Computed values

With r2SCAN, we obtain for Ir7Ge (Fm-3m) a volume of 14.2 Å³ per atom.